We ran self-consistent phonons (a learned potential corrected by PBEsol, on DFT's structure as the potential relaxed it when warm) on Ba$_{2}$CaTeO$_{6}$ [Fm$\bar{3}$m, No. 225] (temperature: 1200) and found that its static ω$_{min}$ in the superlattice (1200 K, SCPH, PBEsol-corrected MLIP) is 52 cm-1, its static frequency ω of the lowest-lying unit-cell-doubling phonon at T = 1200 K by SCPH on a PBEsol-corrected potential is 71 cm-1, its static SCPH frequency of the lowest Γ-point optical mode at 1200 K with a PBEsol-corrected potential is 68 cm-1, its anharmonicity metric σ$_{A}$ (SCPH, T = 1200 K, relaxed with an MLFF corrected to the PBEsol level) is 0.40, its V$_{atom}$ (1200 K, SCPH, PBEsol-corrected machine-learned force field) is 15.31 A^3/atom and its F$_{vib}$(1200 K) from SCPH with a PBEsol-corrected MLIP is -389.2 meV/atom.